DFT results

bare, unpassivated (110) GaAs, O atom (bonded to C, and to Ga of the surface) of intact adsorbed HCOOH, coverage 0.74 × 10¹⁴ cm⁻² by r2SCAN+rVV10 -> internuclear distance of the oxygen-carbon bond 1.22 angstrom, O(adsorbate)-Ga(surface) bond distance 2.06 angstrom, height above the topmost non-hydrogen atom of the adsorbate-free surface 1.0 angstrom
(2×2)-O/Ru(0001) (0.25 ML, hcp hollow), O atom (bonded to C, and to Ru of the surface; accepting an H bond from O) of intact adsorbed 2,2,6,6-tetramethyl-3,5-heptanedione (enol), coverage 0.57 × 10¹⁴ cm⁻² by r2SCAN+rVV10 -> internuclear distance of the oxygen-carbon bond 1.27 angstrom, O(adsorbate)-Ru(surface) bond distance 2.48 angstrom, H-to-acceptor distance in the hydrogen bond received from oxygen 1.52 angstrom, height above the topmost non-hydrogen atom of the adsorbate-free surface 1.3 angstrom
diamond (C), defect pair of substitutional oxygen and substitutional tin, charge state -1, C1 symmetry by PBEsol at r2SCAN's lattice -> O-C bond distance at the defect site 1.297 angstrom
amorphous SiO2 (OSiMe3: 2.1 nm⁻², OH: 2.1 nm⁻²), O atom (in C3H6O2; bonded to C, and to Si of the surface) of reacted EtCOOH (turned into C4H9O2 (with CH3 from the slab, on Si)), coverage 0.69 × 10¹⁴ cm⁻² by r2SCAN+rVV10 (remark: one small patch, and a learned potential made the glass; the surface is metastable, as it has a lower form; other products may be lower) -> internuclear distance of the oxygen-carbon bond 1.42 angstrom, O(adsorbate)-Si(surface) bond distance 1.64 angstrom, height above the topmost non-hydrogen atom of the adsorbate-free surface -0.2 angstrom
hydroxyl-terminated bixbyite In2O3(111) with 3.4 bridging OH groups per square nanometer, O atom (in C2H3O2; bonded to C, and to In of the surface) of reacted acetic acid (split into C2H3O2 (on In) and H (on O)), coverage 0.56 × 10¹⁴ cm⁻² by r2SCAN+rVV10 (remark: other products may be lower) -> internuclear distance of the oxygen-carbon bond 1.25 angstrom, O(adsorbate)-In(surface) bond distance 2.33 angstrom, height above the topmost non-hydrogen atom of the adsorbate-free surface 0.2 angstrom